Relaxed structures from a DFT study of Fe on Ga's site next to interstitial H in GaN (P63mc)

They can include metastable forms and reference structures, such as a clean host or a free molecule. Learned potentials proposed many of the starting structures, and made any amorphous part.

A periodic cell (FeGa77HN78, net moment 4 μB), relaxed in HSE06:
157
Lattice="11.1438 -2.7574 5.1846 -1.592 -8.2721 10.3692 6.3679 -5.5148 -10.3692" pbc="T T T"
N 7.961 -6.429 -8.416
Ga 6.367 -7.346 -7.781
N 9.547 -7.356 -5.826
N 12.72 -7.352 -5.827
N 6.367 -7.345 -5.827
N 4.76 -4.606 -5.774
Ga 6.375 -9.187 -5.206
Ga 4.772 -6.447 -5.167
Ga 7.961 -6.445 -5.168
Ga 11.137 -6.435 -5.19
N 6.383 -9.182 -3.257
N 9.554 -9.192 -3.235
N 12.735 -9.191 -3.237
N 15.917 -9.186 -3.234
N 4.776 -6.443 -3.219
N 7.961 -6.438 -3.22
N 11.141 -6.436 -3.236
N 3.181 -3.679 -3.219
N 6.367 -3.679 -3.223
Ga 4.777 -10.072 -2.655
Ga 7.961 -10.111 -2.6
Ga 11.145 -10.111 -2.598
Ga 14.325 -10.113 -2.601
Ga 6.371 -7.355 -2.584
Ga 9.553 -7.356 -2.591
Ga 12.73 -7.353 -2.597
Ga 4.775 -4.6 -2.59
Ga 7.961 -4.597 -2.595
Ga 15.867 -7.384 -2.525
N 6.454 -12.916 -0.699
N 4.777 -10.014 -0.7
Fe 4.777 -11.949 -0.59
N 7.959 -10.113 -0.643
N 11.145 -10.109 -0.643
N 14.327 -10.107 -0.647
N 9.554 -7.355 -0.638
N 12.735 -7.352 -0.641
N 3.174 -7.342 -0.638
N 6.378 -7.345 -0.634
N 4.779 -4.6 -0.638
N 7.96 -4.595 -0.644
N 11.147 -4.601 -0.65
N 3.189 -1.851 -0.635
Ga 7.964 -11.954 -0.006
Ga 11.15 -11.946 -0.004
Ga 14.324 -11.946 -0.021
Ga 3.188 -9.187 -0.009
Ga 6.366 -9.189 -0.005
Ga 9.55 -9.194 -0.004
Ga 12.735 -9.19 -0.004
Ga 4.777 -6.438 -0.005
Ga 7.964 -6.431 -0.002
Ga 11.143 -6.436 -0.003
Ga 14.317 -6.432 0.018
Ga 3.187 -3.683 -0.004
Ga 6.369 -3.678 -0.004
Ga 9.554 -3.683 -0.021
Ga 1.597 -0.919 -0.007
H 4.774 -11.95 1.246
N 14.314 -11.939 1.928
N 1.591 -6.432 1.948
N 3.186 -3.679 1.949
N 9.55 -3.695 1.928
N 9.547 -14.706 1.951
N 7.957 -11.953 1.955
N 11.145 -11.947 1.951
N 3.189 -9.193 1.952
N 6.363 -9.195 1.956
N 9.547 -9.195 1.951
N 12.733 -9.189 1.95
N 4.777 -6.436 1.951
N 7.961 -6.437 1.951
N 11.142 -6.436 1.951
N 6.369 -3.677 1.951
N 4.775 -11.95 2.266
Ga 9.558 -12.868 2.588
Ga 12.737 -12.869 2.583
Ga 7.957 -10.113 2.593
Ga 11.142 -10.11 2.588
Ga 14.321 -10.11 2.595
Ga 6.371 -7.351 2.588
Ga 9.551 -7.355 2.588
Ga 12.732 -7.354 2.594
Ga 3.182 -7.349 2.584
Ga 1.592 -4.593 2.58
Ga 4.777 -4.598 2.587
Ga 7.959 -4.599 2.589
Ga 11.143 -4.596 2.583
Ga 3.185 -1.844 2.588
Ga 6.362 -1.838 2.588
Ga 6.419 -12.898 2.66
Ga 4.775 -10.053 2.66
N 14.243 -15.673 4.483
N 9.554 -12.867 4.544
N 12.74 -12.87 4.54
N 1.599 -10.116 4.542
N 7.958 -10.112 4.548
N 11.143 -10.112 4.542
N 3.187 -7.354 4.537
N 6.368 -7.357 4.543
N 9.553 -7.354 4.542
N 12.732 -7.35 4.546
N 1.596 -4.592 4.531
N 4.776 -4.598 4.541
N 7.954 -4.607 4.542
N 11.143 -4.591 4.54
N 6.384 -12.877 4.595
N 4.775 -10.094 4.595
Ga 12.731 -14.713 5.175
Ga 4.775 -11.95 5.195
Ga 11.149 -11.952 5.176
Ga 7.972 -11.946 5.2
Ga 3.175 -9.183 5.201
Ga 6.375 -9.186 5.2
Ga 9.553 -9.192 5.178
Ga 12.731 -9.187 5.179
Ga 1.598 -6.429 5.162
Ga 4.777 -6.435 5.178
Ga 7.958 -6.437 5.177
Ga 11.142 -6.428 5.177
Ga 3.186 -3.679 5.179
Ga 6.368 -3.677 5.176
Ga 9.545 -3.675 5.174
N 12.738 -14.712 7.136
N 11.15 -11.954 7.131
N 7.965 -11.948 7.147
N 3.177 -9.188 7.149
N 6.37 -9.19 7.147
N 9.554 -9.191 7.133
N 1.609 -6.427 7.111
N 4.778 -6.433 7.132
N 7.96 -6.435 7.131
N 11.145 -6.426 7.131
Ga 0.034 -7.372 7.714
Ga 9.557 -12.871 7.77
Ga 12.742 -12.872 7.772
Ga 1.59 -10.114 7.785
Ga 4.773 -10.111 7.775
Ga 7.962 -10.109 7.774
Ga 11.147 -10.114 7.764
Ga 3.188 -7.349 7.779
Ga 6.368 -7.35 7.77
Ga 9.554 -7.349 7.763
N 4.772 -10.113 9.726
N 7.958 -10.111 9.722
N 11.151 -10.114 9.716
N 3.2 -7.35 9.731
N 6.369 -7.35 9.719
N 9.555 -7.346 9.715
Ga 11.146 -11.957 10.349
Ga 6.361 -9.188 10.348
Ga 9.555 -9.19 10.335
Ga 3.182 -9.191 10.364
N 11.145 -11.967 12.298
N 6.35 -9.185 12.297
N 9.553 -9.191 12.281
Ga 7.926 -10.129 12.897

A periodic cell (FeGa77HN78, charge +1, net moment 5 μB), relaxed in HSE06:
157
Lattice="11.1438 -2.7574 5.1846 -1.592 -8.2721 10.3692 6.3679 -5.5148 -10.3692" pbc="T T T"
N 7.969 -6.439 -8.394
Ga 6.362 -7.355 -7.761
N 6.369 -7.346 -5.815
N 9.557 -7.348 -5.811
N 12.74 -7.346 -5.82
N 4.776 -4.593 -5.81
Ga 6.369 -9.184 -5.185
Ga 9.558 -9.187 -5.18
Ga 4.774 -6.432 -5.176
Ga 7.962 -6.431 -5.175
Ga 11.147 -6.427 -5.178
N 6.37 -9.183 -3.23
N 9.554 -9.184 -3.225
N 12.737 -9.185 -3.227
N 15.923 -9.184 -3.22
N 4.776 -6.432 -3.225
N 7.962 -6.427 -3.225
N 11.146 -6.428 -3.227
N 3.186 -3.677 -3.227
N 6.371 -3.671 -3.226
Ga 4.775 -10.092 -2.605
Ga 7.962 -10.094 -2.603
Ga 11.146 -10.104 -2.591
Ga 14.326 -10.106 -2.586
Ga 15.904 -7.354 -2.569
Ga 6.37 -7.343 -2.59
Ga 9.554 -7.345 -2.59
Ga 12.734 -7.348 -2.588
Ga 4.781 -4.593 -2.591
Ga 7.963 -4.589 -2.588
N 6.293 -12.957 -0.704
N 7.939 -10.116 -0.642
N 11.136 -10.109 -0.636
N 14.325 -10.104 -0.634
N 4.769 -10.045 -0.645
N 9.55 -7.352 -0.635
N 3.179 -7.328 -0.637
N 6.378 -7.337 -0.636
N 12.735 -7.35 -0.635
N 4.791 -4.597 -0.638
N 7.968 -4.585 -0.633
N 11.143 -4.595 -0.638
N 3.217 -1.864 -0.64
Ga 7.999 -11.907 0.026
Ga 11.14 -11.944 0.001
Ga 14.323 -11.941 0
Ga 6.371 -9.157 0.012
Ga 9.552 -9.184 0.001
Ga 12.733 -9.188 0.002
Ga 4.782 -6.428 0.003
Ga 7.966 -6.42 0.005
Ga 11.144 -6.433 0.001
Ga 14.326 -6.433 0.005
Ga 3.202 -3.703 0.005
Ga 6.376 -3.671 0.004
Fe 4.696 -11.808 0.091
Ga 1.648 -1.048 0.06
N 7.941 -11.952 1.945
N 9.554 -14.703 1.958
N 4.771 -11.929 2.003
N 11.134 -11.946 1.953
N 14.323 -11.942 1.955
N 3.184 -9.181 1.957
N 6.367 -9.18 1.96
N 9.545 -9.191 1.953
N 12.731 -9.188 1.955
N 1.592 -6.426 1.958
N 4.78 -6.428 1.956
N 7.964 -6.424 1.958
N 11.145 -6.432 1.957
N 3.19 -3.674 1.957
N 6.374 -3.67 1.959
N 9.562 -3.667 1.962
Ga 6.365 -12.872 2.612
Ga 9.552 -12.869 2.598
Ga 12.733 -12.858 2.593
Ga 4.775 -10.074 2.624
Ga 7.954 -10.099 2.601
Ga 11.141 -10.105 2.594
Ga 14.325 -10.101 2.593
Ga 12.737 -7.351 2.594
Ga 3.187 -7.34 2.592
Ga 6.373 -7.338 2.599
Ga 9.551 -7.349 2.593
Ga 1.594 -4.587 2.591
Ga 4.784 -4.592 2.597
Ga 7.967 -4.587 2.597
Ga 11.15 -4.598 2.586
Ga 3.201 -1.845 2.615
Ga 6.375 -1.835 2.596
N 9.548 -12.862 4.547
N 12.735 -12.858 4.549
N 1.6 -10.11 4.545
N 7.959 -10.108 4.548
N 11.142 -10.104 4.548
N 3.193 -7.348 4.545
N 9.552 -7.349 4.547
N 12.737 -7.343 4.549
N 1.595 -4.582 4.544
N 14.35 -15.612 4.553
N 6.369 -12.865 4.554
N 4.779 -10.099 4.565
N 6.373 -7.345 4.551
N 4.782 -4.589 4.551
N 7.969 -4.586 4.552
N 11.158 -4.584 4.552
Ga 12.726 -14.694 5.189
Ga 4.776 -11.943 5.191
Ga 7.96 -11.943 5.193
Ga 11.138 -11.94 5.187
Ga 14.304 -11.907 5.19
Ga 3.184 -9.184 5.19
Ga 6.373 -9.182 5.194
Ga 9.551 -9.188 5.188
Ga 12.728 -9.18 5.188
Ga 1.607 -6.42 5.157
Ga 4.783 -6.427 5.187
Ga 7.963 -6.428 5.189
Ga 11.139 -6.439 5.186
Ga 6.372 -3.671 5.19
Ga 9.552 -3.677 5.203
N 12.737 -14.702 7.14
N 7.961 -11.943 7.143
N 11.144 -11.944 7.142
N 3.187 -9.187 7.144
N 6.372 -9.185 7.145
N 9.553 -9.186 7.142
N 1.62 -6.414 7.121
N 4.78 -6.429 7.143
N 7.962 -6.427 7.142
N 11.145 -6.426 7.139
Ga 0.043 -7.344 7.634
Ga 9.551 -12.863 7.777
Ga 12.737 -12.862 7.777
Ga 1.602 -10.116 7.771
Ga 4.782 -10.107 7.778
Ga 7.962 -10.105 7.779
Ga 11.145 -10.105 7.777
Ga 3.196 -7.351 7.769
Ga 6.372 -7.347 7.779
Ga 9.552 -7.347 7.777
H -1.02 -7.806 9.452
N 4.783 -10.103 9.734
N 7.963 -10.103 9.734
N 11.149 -10.105 9.738
N 3.151 -7.354 9.73
N 6.359 -7.347 9.734
N 9.55 -7.342 9.732
Ga 11.148 -11.957 10.348
Ga 7.966 -11.941 10.371
Ga 3.198 -9.198 10.377
Ga 6.372 -9.185 10.37
Ga 9.55 -9.179 10.354
N 11.154 -11.956 12.309
N 6.372 -9.183 12.327
N 9.563 -9.181 12.32
Ga 7.961 -10.098 12.951
